First-principles data

In experiments on SiC (F-43m), the smallest direct gap is 6.0 eV (cubic, 300 K). Calculations on 3C-carborundum (F-43m) with PBEsol yield a calculated smallest direct gap of 4.423 eV.
With PBE, we obtain for NaMn2InTe4 (I-42m) (uniaxial [110] strain of +1.5%) a calculated smallest direct gap of 1.422 eV.
With GLLB-SC, we obtain for KMgSb (P4/nmm) a calculated smallest direct gap of 2.837 eV.
With PBE, we obtain for YScGaN3 (P3m1) a calculated smallest direct gap of 1.830 eV.